DFT results

## GeSi2N4 (Pm)
GGA-PBEsol results
remark: doubtful: it includes the strain energy of another functional's geometry
enthalpy of formation: -0.81 eV/atom

## intermetallic AgGaSn (I4mm)
MACE-MPA-0 (machine-learned potential) results
enthalpy of formation: 0.04 eV/atom

## intermetallic NbW (R-3m)
GGA-PBEsol results
enthalpy of formation: 0.43 eV/atom

## Ru2AsO (Pmm2)
GGA-PBEsol results
remark: doubtful: it includes the strain energy of another functional's geometry
enthalpy of formation: 0.13 eV/atom

## Mo3Fe3Ga2C2 (P-4m2)
MACE-MPA-0 (machine-learned potential) results
enthalpy of formation: 0.02 eV/atom

## InTeI (P21/c)
rev-vdW-DF2 results
enthalpy of formation: -0.63 eV/atom

## TlY2CuS4 (thallium yttrium copper sulfide) (Cmcm)
PET-MAD-S 1.6 (machine-learned potential) results
enthalpy of formation: -1.73 eV/atom

## MgGe2O5 (P-1)
r2SCAN meta-GGA results
enthalpy of formation: -2.16 eV/atom

## Sb2TiFeO6 (Pmm2)
GGA-PBEsol results
remark: not the ground state
enthalpy of formation: -1.74 eV/atom

## ZrSn3S8 (zirconium tin sulfide) (R-3m)
GGA-PBE results
enthalpy of formation: -0.62 eV/atom

## yttrium niobate (Cmmm)
DFT-LDA results
remark: doubtful: it includes the strain energy of another functional's geometry
enthalpy of formation: -3.39 eV/atom

## CoNiCu2 (P3m1)
r2SCAN meta-GGA results
remark: doubtful: it includes the strain energy of another functional's geometry
enthalpy of formation: 0.03 eV/atom

## intermetallic MnAuNiIn (P-43m)
GGA-PBE results
remark: doubtful: it includes the strain energy of another functional's geometry
enthalpy of formation: 0.00 eV/atom

## MoTi3Si3Ge (Pm)
r2SCAN meta-GGA results
remark: doubtful: it includes the strain energy of another functional's geometry
enthalpy of formation: -0.39 eV/atom

## HfTa3Si4 (hafnium tantalum silicide) (Pm)
MS2 results
remark: doubtful: it includes the strain energy of another functional's geometry
enthalpy of formation: -0.39 eV/atom

## Ge3Si3N8 (R3)
GGA-PBE results
remark: doubtful: it includes the strain energy of another functional's geometry
enthalpy of formation: -0.46 eV/atom

## CsNaOs4O12 (I-4m2)
GGA-PBEsol results
enthalpy of formation: -1.24 eV/atom

## Mn3Co2O5 (manganese cobalt oxide) (R-3m)
DFT-LDA results
remark: doubtful: it includes the strain energy of another functional's geometry
enthalpy of formation: -1.08 eV/atom

## ordered Ca0.5Sr0.5HfO3 (P4/mmm)
SevenNet-l3i5 (machine-learned potential) results
enthalpy of formation: -3.31 eV/atom

## HfZrNbS6 (hafnium zirconium niobium sulfide) (P3m1)
DFT-LDA results
remark: doubtful: it includes the strain energy of another functional's geometry
enthalpy of formation: -1.50 eV/atom

## ordered WS0.75Se1.25 (P3m1)
PBE+D3(BJ) results
enthalpy of formation: -0.70 eV/atom

## SnTiSrBaO6 (Pmm2)
MACE-MPA-0 (machine-learned potential) results
enthalpy of formation: -2.79 eV/atom

## BaCO3 (Pnma)
PBE+D4 results
remark: doubtful: it includes the strain energy of another functional's geometry
enthalpy of formation: -2.31 eV/atom
expt.: formation enthalpy = -1213 kJ/mol (witherite, 298 K)

## intermetallic ScRe2 (P63/mmc)
GGA-PBE results
enthalpy of formation: -0.34 eV/atom